Calculated properties

crystal, space group, case, theory, remark, result
hexagonal La2O3, P-3m1, "zinc on the lanthanum site, charge +2, spin 3/2, about C3v symmetry, nucleus: La with 7 O at 2.34 to 2.76 Å, 2.75 Å from the atom with the most spin, mean of 3 alike", r²SCAN on HSE06 geometries, "a lower, rearranged state exists; the ground state is unsure; the isotropic part lacks core polarization", ¹³⁹La isotropic hyperfine coupling constant -8.28 MHz; axial component T of the ¹³⁹La A-tensor (A∥ = a_iso + 2T) 0.72 MHz
otherwise H-terminated Si(001)-2×1, -, "band of the Ge-H stretch of GeH bonded to three Si (one mode per cell) at the reacting site after the step H2O(g) → OH* + H* (at the two atoms of one dimer (bare Si and bare Ge)), cell covering 2.4 square nanometres", PBEsol, not checked against measurements; the product may have lower forms, surface-normal component of the infrared intensity per cell 19 km/mol
wurtzite GaN co-doped with Ca (12.5% of cation sites) and Ge (12.5% of cation sites), -, "zero stress, one Ga36Ca6Ge6N48 special quasirandom structure (SQS), single-domain", r²SCAN+rVV10, -, clamped-ion term e33^(0) -0.77 C m⁻²; internal-relaxation part of the piezoelectric stress coefficient e33 1.65 C m⁻²; clamped-ion elastic stiffness C33 409 GPa
aqueous cleavage of the Ge-H bond of GeH2(GeH3)-H (a cluster model of germanium) by HF with H3O⁺, -, "3 extra explicit H2O, [preassociated etchant] = 1 M, direct route, no adduct", r²SCAN-D4/SMD//B3LYP-D4, this method missed its lab check, Gibbs free energy of the reactant complex relative to the separated reactants at 25 °C 30.5 kJ/mol; free energy barrier measured from the isolated reactants at 25 °C for forming Ge–F and breaking Ge–H with 3 H transfers 121.7 kJ/mol; Gibbs free energy change from the separated reactants to the product complex at 25 °C 13.8 kJ/mol
the reaction HfH(NH)F* → Hf(NH)F* + H* on Hf/N-terminated HfN(100), -, -, optB88-vdW//rev-vdW-DF2, this method puts whole depositions too far uphill, ΔrE for separately adsorbed species 0.35 eV
wurtzite GaN co-doped with Be (25% of cation sites) and Sn (25% of cation sites), -, "zero pressure, single Ga24Be12Sn12N48 SQS realization, uniform (no nucleation or domain walls) switching through the layered hexagonal structure", r²SCAN, the same calculation in r2SCAN+rVV10 missed its lab check; real films switch at far lower fields, "intrinsic Ec from the steepest slope of the path (forward) 30.7 MV/cm; intrinsic coercive field from the maximum slope of the switching path, backward 30.2 MV/cm"
"HfO2(001) (monoclinic, clean surface)", -, "surface Hf atom (bonded to 6 O, and to Cl of the adsorbate; 1.1 Å below the adsorbate-free surface's top heavy atom) beside intact adsorbed HfCl4, areal coverage of 0.95 per square nanometer", r²SCAN+rVV10, "the surface is metastable, as it has a lower form; partly dissociated, with a bond stretched by over 18%; a bond of the surface opens", shortest Hf–O bond length 1.99 Å; longest Hf-O bond distance 2.23 Å; Hf(surface)-Cl(adsorbate) bond distance 2.98 Å
amorphous InGaZnO_x (In/Ga/Zn molar ratio 1/3/6), -, "Zn atom (bonded to 4 O; 3.82 Å from the defect) at interstitial H (charge -1; as a hydroxyl; nearest metals Ga at 2.3 Å, Zn at 2.3 Å, Zn at 2.6 Å, Zn at 2.7 Å and Zn at 2.8 Å)", r²SCAN, "not checked against measurements; a learned potential made the glass; metals trap two of the electrons, and in HSE06 such forms are almost never as stable as charge +1; without the cell's charged background, about 0.2 eV higher per unit of positive charge; with the core hole its sign may differ", "ΔEB(Zn 1s, initial state) with respect to the pristine-film Zn average 0.43 eV; initial-state contribution to the Zn 1s binding energy shift, referenced to the same atom with no defect present 0.05 eV"
monoclinic ZrO2, -, "gold on the zirconium site, overall spin moment 1 μB when the defect charge is -2, 0 μB when it is -3, metastable arrangement when it is -3", HISS, such values missed their lab check, "classical (Franck-Condon) emission energy for radiative electron capture at charge -2 0.34 eV; E_opt (vertical), electron photoionization to the conduction band from charge -3 3.37 eV"
initially clean monoclinic WO3(001) with 3.7 O per nm² each replaced by 2 F, -, simulation cell with a 1.08 nm² cross-section parallel to the surface, r²SCAN+rVV10, "a rebuilt layer, which a real surface needn't reach", "N_broken (back bonds, per cell) 1"
4H-SiC, P63mc, "interstitial Rh, 4H polytype, charge +2, spin 1/2, about Cs symmetry, nucleus: Si with 4 C at 1.87 to 1.90 Å, 4.02 Å from the atom with the most spin, mean of 2 alike", DD-PBE0 on HSE06 geometries, the isotropic part lacks core polarization, ²⁹Si isotropic hf coupling (Axx + Ayy + Azz)/3 -11.4 MHz; silicon-29 dipolar hyperfine coupling constant (A∥ − A_iso)/2 -1.52 MHz
hexagonal TaN, P-6m2, "Cl(i) diffusion, in its equilibrium configuration Cl kicks out a host N atom and occupies its site", r²SCAN+rVV10 on rescaled r²SCAN geometries, "not checked against measurements; the small cell strains the interstitial, raising its energy; the small cell strains the saddle, raising its energy; a lower path may have been missed; reaching this path from the most stable site may cost more", activation energy for migration along [001] neglecting zero-point energy 4.11 eV; ZPE-corrected migration barrier in the [001] direction (ZPE from r2SCAN) 4.10 eV
rutile GeO2, P42/mnm, bismuth on the germanium site, DD-RSH-CAM, "spin-orbit coupling matters here, and is left out; a charge may not be stable; the host's gap may be too wide; this method missed its lab check", transition level ε(+/0) measured from the VBM 3.85 eV; transition level ε(+/0) measured down from the CBM 1.34 eV; transition level ε(0/-) measured from the VBM 3.96 eV; transition level ε(0/-) measured down from the CBM 1.23 eV
hexagonal MoC, P-6m2, "vacancy-assisted lanthanum migration, substituting for Mo, as a complex with a vacant Mo site", RPBE on r²SCAN geometries, not checked against measurements; the host rearranges differently round the pair and the lone vacancy, "vacancy–solute binding energy, positive for attraction 2.76 eV"
normal spinel MgAl2O4, -, erbium on the magnesium site, r²SCAN with HSE06 band edges, a further charge may be stable; this method missed its lab check, maximum stable charge state 1 e; lower limit of the stable charge states 0.00 e
rearranged form of amorphous Al2O3 with F, -, "recoil ejection of AlF from the surface, kick along the outward normal to the group AlF as a whole with ligands that it shared with its neighbours, which has 4 Al-O, 1 Al-F and 1 F-Al bonds to the surface and whose Al lies 2.99 Å below the highest atom, 1.11 nm² cell at 0 K", r²SCAN, a learned potential made the glass, pre-recoil average Bader net charge of the aluminum atoms bonded to it 2.51 e; pre-recoil average Bader net charge of the fluorine atoms bonded to it -0.89 e; pre-recoil average Bader net charge of the oxygen atoms bonded to it -1.65 e
bare GaN(10-10), -, "surface Ga atom (bonded to 3 N, and to C of the adsorbate; 0.1 Å above the adsorbate-free surface's top heavy atom) beside intact adsorbed C2H4, coverage 1.01 per nm²", r²SCAN ΔSCF on r²SCAN+rVV10 geometries, "its lab check passed, but had no case like this", binding energy offset of the gallium 2p3/2 photoemission peak from the substrate's own peak 0.08 eV; initial-state contribution to the Ga 2p3/2 core-level shift relative to the substrate peak -0.05 eV; final-state relaxation term in BE(Ga 2p3/2) − BE(substrate Ga 2p3/2) 0.13 eV
gas-phase dissociative electron attachment e⁻ + CrO2Et2 → CrO2Et⁻ (rearranged) + C2H5, -, -, r²SCAN-D4//ωB97X-D3(BJ), not checked against measurements; the double hybrid and the other functionals disagree, thermochemical threshold at 0 K -0.03 eV
a-HfO2/a-InGa3Zn2O8 stack, -, In atom (bonded to 6 O at 2.09 to 2.38 Å; 2.3 Å from the defect's centre; 2.8 Å into the amorphous InGa3Zn2O8 from the interface) at interstitial H (charge +1; 0.9 Å into the amorphous InGa3Zn2O8 from the interface) in a stack, r²SCAN ΔSCF on HSE06 geometries, atoms' shifts narrowly missed their lab check; one small model of the interface, ΔEB(In 3d) relative to the same atom in the defect-free system 0.45 eV
hexagonal NbSi2, P6222, "vacancy-assisted titanium migration, substituting for Nb, as a complex with a vacant Nb site", optB86b-vdW on r²SCAN geometries, not checked against measurements, "vacancy–solute binding energy, positive for attraction 0.03 eV"
(10-10)-oriented β-Si3N4 with surface concentrations of 4.5 × 10¹⁴ NH2/cm² and 4.5 × 10¹⁴ NH/cm², -, "C atom (in C5H7O2, which has no bond to the surface; bonded to O and 2 C; one of 2 alike) of reacted acetylacetone (enol) (split into C5H7O2 (with no bond to the surface) and H (on N)), areal coverage of 0.76 per square nanometer", r²SCAN+rVV10, other products may be lower, bonded C–O distance 1.25 Å; smallest bond length d(C–C) 1.42 Å; maximum bond distance r_max(C–C) 1.52 Å; height above the topmost non-hydrogen atom of the adsorbate-free surface 1.1 Å
amorphous ternary oxide containing gallium and zinc in a mole ratio of 1 to 1, -, "O atom (bonded to 2 Ga and 1 Zn; 3.84 Å from the defect) at interstitial H (charge -1; as H on metal; nearest metals Zn at 1.7 Å, Zn at 1.8 Å, Ga at 3.0 Å, Ga at 3.1 Å and Ga at 3.1 Å)", r²SCAN, such values missed their lab check; a learned potential made the glass; usually not the lowest form at this charge, C_Q(¹⁷O) 4.84 MHz; EFG asymmetry parameter η 0.53
orthorhombic TiSi, Pnma, "Ag(i) diffusion, setting with b shortest and a longest", r²SCAN, -, Bader charge of Ag in the lowest-energy configuration -1.10 e; magnetic moment of the silver atom in the minimum-energy configuration 0 μB; ground-state relaxation volume 24.8 Å3; nearest silver-silicon separation in the lowest-energy state 2.30 Å; nearest silver-titanium separation in the lowest-energy state 2.66 Å
SiO2 on polar-face GaN, -, O atom (bonded to 2 Si at 1.61 Å with an angle of 173°; 3.1 Å from the defect's centre; 2.5 Å into the amorphous SiO2 from the interface at the Ga face (0001) of GaN) at a Ga dangling bond (backed by three N) with added F (charge 0; at the interface at the Ga face (0001) of GaN) in a stack, PBEsol ΔSCF on HSE06 geometries, atoms' shifts narrowly missed their lab check; one small model of the interface, "O 1s binding energy shift relative to the average inside the defect-free amorphous SiO2 -0.68 eV; initial-state contribution to the O 1s core-level shift relative to the mean line position inside defect-free amorphous SiO2 -0.46 eV; ΔBE(O 1s), final-state component, w.r.t. avg. BE inside defect-free a-SiO2 -0.22 eV"
amorphous InGaZnO_x (In/Ga/Zn molar ratio 1/3/2), -, "O atom (bonded to 1 In and 2 Zn; 3.06 Å from the defect) at an O vacancy holding one H (charge +1; as H on metal; the missing O was bonded to 2 In, 1 Ga and 1 Zn; nearest metals In at 2.0 Å, Zn at 2.1 Å, In at 2.4 Å, Ga at 3.0 Å and Ga at 3.3 Å)", r²SCAN, "not checked against measurements; a learned potential made the glass; without the cell's charged background, about 0.2 eV higher per unit of positive charge; with the core hole its sign may differ", "ΔEB(O 1s, initial state) with respect to the pristine-film O average -0.65 eV; initial-state contribution to the O 1s binding energy shift, referenced to the same atom with no defect present 0.33 eV"
"rhodium (111) surface, bare before adsorption, with 4.0 × 10¹⁴ F atoms/cm² adsorbed", -, simulation cell with a 0.75 nm² cross-section parallel to the surface, r²SCAN+rVV10, r2SCAN+rVV10's magnetism here may be an artefact, "N_broken (back bonds, per cell) 0"
alpha-Ga2O3, -, "interstitial nickel, defect charge +2, spin moment 2 μB, concentration 1·10²⁰ cm⁻³, neglecting scattering by free electrons and holes", PBEsol (partly with r²SCAN force constants) + T-matrix and Boltzmann transport, the same calculation in r2SCAN missed its lab check on dopants that give free carriers; the defect's scattering is probably a little low; leaves out scattering by the defect's spin or reorientation, lattice thermal conductivity perpendicular to the c axis at room temperature 12.2 W m⁻¹ K⁻¹; κph(300 K) along c 12.7 W m⁻¹ K⁻¹
amorphous ternary oxide containing gallium and zinc in a mole ratio of 2 to 1, -, "O atom (bonded to 3 Ga; 2.64 Å from the defect) at an O vacancy holding one H (charge +1; as H on metal; the missing O was bonded to 2 Ga and 1 Zn; nearest metals Ga at 1.6 Å, Zn at 2.4 Å, Ga at 2.4 Å, Ga at 3.1 Å and Ga at 3.1 Å)", HSE06 on r²SCAN geometries, such values missed their lab check; a learned potential made the glass, C_Q(¹⁷O) 5.16 MHz
1 ML H(fcc)/Ru(0001), -, "Si atom (bonded to 2 H and 2 N, and to 3 Ru of the surface) of intact adsorbed SiH2(NEt2)2, areal coverage of 0.63 per square nanometer", PBEsol ΔSCF on r²SCAN+rVV10 geometries, "its lab check passed, but had no case like this; at best metastable, as a reacted form is lower", "Si 2p3/2 core-level binding energy (CLBE, Fermi-level reference, aligned to one measured peak) 100.61 eV"
diamond (C), -, "nickel at a substitutional site, charge 0, spin 1, about C3v symmetry, nucleus: C with 4 C at 1.54 to 1.56 Å, 2.94 Å from the atom with the most spin, mean of 3 alike", r²SCAN on HSE06 geometries, in a test radical the isotropic part was over 25% off the all-electron value, ¹³C isotropic hyperfine parameter a_iso 5.01 MHz; ¹³C anisotropic hyperfine parameter b (A∥ = a + 2b) -0.50 MHz
CHC(O)CCHCHC adsorbate on Pt(111), -, -, RPBE//rev-vdW-DF2, the same calculation in rev-vdW-DF2 missed its lab check, "formation energy relative to CH4(g), H2O(g) and H2(g) 9.44 eV"
gaseous Zr(NMe2)4, -, name: tetrakis(dimethylamido)zirconium (TDMAZ), binary-encounter-Bethe (BEB) theory on G0W0 levels//ωB97X-D3(BJ), not checked against measurements, total electron ionization (EI) cross-section maximum 41.2 Å²; electron energy at the peak of the ionisation cross section 72 eV